First-principles data

We ran WC on VRuCoSi3 [R3m] (+2% biaxial strain in the (0001) plane) and found that its D(E) averaged from about 0.2 eV below to about 0.2 eV above E$_{F}$ is 0.882 states/eV per atom.

We ran DFT-LDA on Hf$_{3}$NbRh$_{2}$ [P4/mmm, no. 123] and found that its D(E) averaged from about 0.2 eV below to about 0.2 eV above E$_{F}$ is 0.702 states/eV per atom.

When α-Pt$_{2}$Si (-1.2% biaxial strain parallel to (100)) is calculated with WC, the D(E) averaged from about 0.2 eV below to about 0.2 eV above E$_{F}$ is 0.266 states/eV per atom and the ⟨v$_{F}$⟩ is 9.746 10⁵ m/s.

When Ge4Si3C [Pm] (-2.4% biaxial strain in the (100) plane) is calculated with SG4, the D(E) averaged from about 0.2 eV below to about 0.2 eV above E$_{F}$ is 0.192 states/eV per atom, the strain energy is 11.85 meV per atom and the average in-plane stress (tensile positive) is -4.113 GPa.

When PbCdSn$_{2}$Sb$_{4}$ [I$\bar{4}$, no. 82] is calculated with DFT (PBEsol), the D(E) averaged from about 0.2 eV below to about 0.2 eV above E$_{F}$ is 0.433 states/eV per atom.

When ScNiCuZn [F$\bar{4}$3m, no. 216] is calculated with BEEF-vdW, the D(E) averaged from about 0.2 eV below to about 0.2 eV above E$_{F}$ is 0.632 states/eV per atom and the ⟨v$_{F}$⟩ is 5.119 10⁵ m/s.

We ran DFT-LDA on CdSn$_{2}$As$_{2}$ [R$\bar{3}$m, no. 166] (shear strain of +4.5% between the [11$\bar{2}$0] and [1$\bar{1}$00] directions) and found that its D(E) averaged from about 0.2 eV below to about 0.2 eV above E$_{F}$ is 0.276 states/eV per atom, its strain energy is 4.960 meV per atom and its shear component of the stress tensor is 1.522 GPa.

We ran r2SCAN+rVV10 on LaZn$_{2}$Al$_{2}$ [I4/mmm, no. 139] and found that its D(E) averaged from about 0.2 eV below to about 0.2 eV above E$_{F}$ is 0.283 states/eV per atom.

When Ni2CuTi [I4/mmm] is calculated with rev-vdW-DF2, the D(E) averaged from about 0.2 eV below to about 0.2 eV above E$_{F}$ is 0.470 states/eV per atom and the ⟨v$_{F}$⟩ is 3.767 10⁵ m/s.

We ran DFT-LDA on WIr$_{2}$Cu [I4/mmm, no. 139] and found that its D(E) averaged from about 0.2 eV below to about 0.2 eV above E$_{F}$ is 0.427 states/eV per atom and its ⟨v$_{F}$⟩ is 6.059 10⁵ m/s.

We ran DFT (PBEsol) on HfAlC$_{2}$ [P4/mmm, no. 123] (under uniaxial strain of -1.2% in the [001] direction) and found that its D(E) averaged from about 0.2 eV below to about 0.2 eV above E$_{F}$ is 0.588 states/eV per atom, its ⟨v$_{F}$⟩ is 4.459 10⁵ m/s, its strain energy is 1.600 meV per atom and its applied uniaxial stress (σ > 0 for tension) is -3.852 GPa.

When PtAl$_{3}$ [P$\bar{3}$m1, no. 164] is calculated with DFT (PBEsol), the D(E) averaged from about 0.2 eV below to about 0.2 eV above E$_{F}$ is 0.352 states/eV per atom, the ⟨v$_{F}$⟩ is 7.079 10⁵ m/s, the ħω_p (directional average) is 6.858 eV, the ω$_{p}$ (basal plane) is 7.100 eV, the orientation-averaged ρλ product is 9.764 10⁻¹⁶ Ω m² and the basal-plane ρλ is 9.581 10⁻¹⁶ Ω m².

When NbMo$_{3}$ [Immm, no. 71] (under 8 GPa pressure) is calculated with r2SCAN meta-GGA, the D(E) averaged from about 0.2 eV below to about 0.2 eV above E$_{F}$ is 0.470 states/eV per atom and the ⟨v$_{F}$⟩ is 7.800 10⁵ m/s.

We ran HSE06 hybrid DFT on MgCdPt$_{2}$In$_{2}$ [P$\bar{4}$m2, no. 115] (-2% biaxial strain parallel to (001)) and found that its D(E) averaged from about 0.2 eV below to about 0.2 eV above E$_{F}$ is 0.423 states/eV per atom and its average in-plane stress (tensile positive) is -0.600 GPa.

When CaIn$_{2}$Ga$_{2}$ [P$\bar{3}$m1, no. 164] is calculated with DFT (PBEsol), the D(E) averaged from about 0.2 eV below to about 0.2 eV above E$_{F}$ is 0.363 states/eV per atom, the ħω_p (directional average) is 4.732 eV, the ω$_{p}$ (basal plane) is 4.276 eV, the intraband plasma frequency ω$_{p}$ (E ∥ c) is 5.532 eV, the orientation-averaged ρλ product is 17.39 10⁻¹⁶ Ω m² and the basal-plane ρλ is 20.29 10⁻¹⁶ Ω m².

When ScGeS [P4/nmm] is calculated with optB88-vdW, the D(E) averaged from about 0.2 eV below to about 0.2 eV above E$_{F}$ is 0.341 states/eV per atom.